Within rev-vdW-DF2, CH2CCHN adsorbed on the Al/Cu-terminated (101) surface of θ-CuAl2 (remark: the surface itself rearranges) is found to have a shortest interfacial C–Cu bond, adsorbate C to surface Cu of 2.10 angstrom, a shortest interfacial C–Al bond, adsorbate C to surface Al of 1.99 angstrom, a shortest interfacial N–Al bond, adsorbate N to surface Al of 1.93 angstrom, a maximum C–H bond distance in the adsorbate of 1.10 angstrom, a longest C-C bond length in the adsorbate of 1.43 angstrom and a C–N bond length in the adsorbate of 1.42 angstrom.